PBEsol gives monoclinic ordered SnHg$_{0.5}$Zn$_{0.5}$S$_2$ [Cm] an E$_{form}$ of -0.4 eV atom⁻¹.
PBEsol gives orthorhombic HfIr$_6$Sn [Cmmm] (Cmmm order) an E$_{form}$ of -0.4 eV atom⁻¹.
RPA@r2SCAN predicts that trigonal Ti$_6$Sc$_2$N [P$\bar{3}$m1] has an E$_{form}$ of -0.4 eV atom⁻¹.
r2SCAN predicts that Pd2CuIn [P4/mmm] has an E$_{form}$ of -0.4 eV atom⁻¹.
PBEsol predicts that Cu6InSn2 [C2/m] has an E$_{form}$ of 0.1 eV atom⁻¹.
PET-OMat-S (machine-learned potential) predicts that monoclinic In$_4$N$_2$PSb [Cm] (remark: doubtful: it includes the strain energy of another functional's geometry) has an E$_{form}$ of 0.3 eV atom⁻¹.
MACE-MPA-0 (machine-learned potential) predicts that tetragonal Mg$_5$Pd$_4$Pt [P4/mmm] (remark: doubtful: it relaxed to a cell whose proportions differ from the given one's by over 8%) has an E$_{form}$ of -0.8 eV atom⁻¹.
PET-OMat-S (machine-learned potential) predicts that orthorhombic Sn$_2$Te [Cmcm] has an E$_{form}$ of 0.0 eV atom⁻¹.
PBEsol predicts that tetragonal Ca$_3$ScAu$_4$ [P4/mmm] has an E$_{form}$ of -0.8 eV atom⁻¹.
SCAN gives trigonal Ba$_2$SrZr$_2$PbO$_9$ [P$\bar{3}$m1] (remark: doubtful: it includes the strain energy of another functional's geometry) an E$_{form}$ of -3.1 eV atom⁻¹.
r2SCAN gives orthorhombic Co$_5$Ni [Cmmm] (remark: doubtful: it includes the strain energy of another functional's geometry) an E$_{form}$ of 0.0 eV atom⁻¹.
PET-OMat-S (machine-learned potential) predicts that KReBr6 [R-3] has an E$_{form}$ of -0.8 eV atom⁻¹.